First-principles data

Compound & Symmetry & Case & Method & Result \\
\hline
Na5LiB6O12 & C2 & compare: mixture & PBEsol & volume calculated with the PBEsol functional 8.30 Å3/atom; E_f (PBEsol) -2.271 eV atom⁻¹ \\
Hf2Ti2Pd & No. 139 & compare: mixture & PBEsol & volume calculated with the PBEsol functional 17.87 Å3/atom; E_f (PBEsol) -0.274 eV atom⁻¹; PBEsol max. site moment 0.00 Bohr magnetons \\
Sc2CrN3 & No. 164 & compare: elements & PBEsol & volume calculated with the PBEsol functional 10.07 Å3/atom; E_f (PBEsol) -1.598 eV atom⁻¹; PBEsol max. site moment 1.97 Bohr magnetons \\
Pa2GeS & R-3m & compare: elements & PBEsol & volume calculated with the PBEsol functional 22.07 Å3/atom; E_f (PBEsol) -1.077 eV atom⁻¹ \\